compound  space group  system  theory  remark  result  experimental value
rhombohedral Au2AlFeO4  R-3m, #166  -  HSE06 hybrid DFT  -  cell volume per atom 12 Å3/atom  -
monoclinic Rh3CoCu6Al2  Cm, #8  -  DFT (PBEsol)  -  net spin moment 0.2 μ_B/atom  -
MnNiAl2  P4/mmm  -  HSE12  -  average DOS within approximately ±0.2 eV of the Fermi level 0.214 states/eV per atom; degree of spin polarisation around EF -12.54 %; largest local spin magnetic moment μ_spin 4.207 Bohr magnetons  -
tetragonal Ni2Si3  P-4c2, #116  -  MACE-MPA-0 (machine-learned potential)  without LO-TO splitting  maximum zone-center phonon frequency (no LO-TO splitting) 411 cm^-1  -
rhombohedral PbB2SnO6  R-3, #148  -  MACE-MPA-0 (machine-learned potential)  -  VRH shear modulus G 46.39 GPa; E_Hill 121.9 GPa; elastic tensor component C11 221.8 GPa; elastic tensor component C12 79.16 GPa; elastic tensor component C13 79.83 GPa; elastic tensor component C33 115.6 GPa  -
HfTi2B4  Immm  -  HSE06 hybrid DFT  -  calculated energy band gap 0.0 eV  -
ZrTiFe2Ir2Ga2  I222  -  MS-B86bl  doubtful: it includes the strain energy of another functional's geometry  ΔE relative to the P-4m2 ordered structure (100% unlike pairs) 92.66 meV atom⁻¹  -
pyrite-type PbO2  Pa-3, #205  biaxially strained by +0.5% in the (001) plane  WC  -  calculated energy band gap 0.0 eV  unstrained PbO2 (β, P42/mnm): optical gap 1.7 eV
orthorhombic ScSi  Pnma, #62  -  r2SCAN+SOC  -  average DOS within approximately ±0.2 eV of the Fermi level 0.458 states/eV per atom  -
tetragonal K2MoOCl5  I4mm, #107  uniaxial strain ∥ [100]: -3%, transverse dimensions constant  WC  -  largest local spin magnetic moment μ_spin 0.816 Bohr magnetons  -
rhombohedral Nb4W2CoNi  R-3m, #166  -  r2SCAN meta-GGA  -  degree of spin polarisation around EF 1.90 %; largest local spin magnetic moment μ_spin 1.633 Bohr magnetons  -
tetragonal Ba2Zn7Cd  P-4m2, #115  uniaxially strained by -2% along [110]  r2SCAN meta-GGA  -  average transverse strain 0.951 %  -
tetragonal AgZnNbO4  I-4, #82  biaxially strained by -1.5% in the (001) plane  r2SCAN meta-GGA  -  CBM effective mass 0.61 m₀  -
Cd2BiSbO6  R-3  on the lattice of Zn2BiSbO6  HSE06 hybrid DFT  -  calculated energy band gap 3.2 eV  -
tetragonal PbWF6  I4/m, #87  -  DFT (PBEsol)  -  cell volume per atom 21 Å3/atom  -
trigonal ScHfTaO6  P-31c, #163  biaxially strained by -0.75% in the (0001) plane  HSE06 hybrid DFT  -  calculated min. direct gap 5.455 eV; E_strained − E_unstrained 1.897 meV atom⁻¹; ⟨σ∥⟩ (tension positive) -3.174 GPa  -